Calculated properties

Calculations on Zn2SnO4 (P4122) doped to 1.5×10²¹ cm⁻³ with Ta on the Zn sublattice (6.25% of sites) (periodic array of neutral dopants, site beside 6 O, at the undoped r2SCAN lattice, site symmetry 1, no spin-orbit coupling) with LAK on r2SCAN geometries (remark: not checked against measurements; its carriers are neither clearly free nor bound) yield a shift of the valence band maximum on doping, referenced to the host atomic cores of -0.096 eV, a retained spectral weight at the valence band maximum (VBM) of 83 %, a Ta contribution to the valence band maximum of 0.2 % and a valence-band-edge spin splitting ΔEv (minority − majority) of 0.007 eV.

Calculations on InSb (F-43m) with C on 3.12% of the In sites (4.5×10²⁰ cm⁻³) (periodic array of neutral dopants, at the undoped r2SCAN+rVV10 lattice, no spin-orbit coupling) with r²SCAN (remark: not checked against measurements; its carriers are neither clearly free nor bound) yield a shift of the valence band maximum on doping, referenced to the host atomic cores of -0.029 eV, a retained spectral weight at the valence band maximum (VBM) of 95 % and a C contribution to the valence band maximum of 0.4 %.

Calculations on I-doped 2H-MoTe2 (P63/mmc, 6.25% of Te sites substituted, 1.6×10²¹ cm⁻³) (bulk layered crystal, periodic array of neutral dopants, at the undoped r2SCAN+rVV10 lattice, site symmetry 3m, no spin-orbit coupling) with LAK on r2SCAN+rVV10 geometries (remark: not checked against measurements; another form is close in energy, and other methods may prefer it; its carriers are neither clearly free nor bound) yield a shift of the valence band maximum on doping, referenced to the host atomic cores of -0.069 eV, a retained spectral weight at the valence band maximum (VBM) of 93 % and an I contribution to the valence band maximum of 0.4 %.

With TASK on r2SCAN geometries, we obtain for anatase TiO2:Cl (I41/amd) with Cl_O on 0.781% of O sites, 4.6×10²⁰ cm⁻³ (periodic array of neutral dopants, at the undoped r2SCAN lattice, site symmetry m, no spin-orbit coupling) (remark: not checked against measurements; another form is close in energy, and other methods may prefer it) a shift of the valence band maximum on doping, referenced to the host atomic cores of -0.024 eV, a retained spectral weight at the valence band maximum (VBM) of 95 %, a Cl contribution to the valence band maximum of 0.4 %, a CBM shift upon doping, with host-core alignment of 0.033 eV, a retained spectral weight at the conduction band minimum (CBM) of 97 % and a fraction of the conduction band edge state on chlorine of 0.0 %.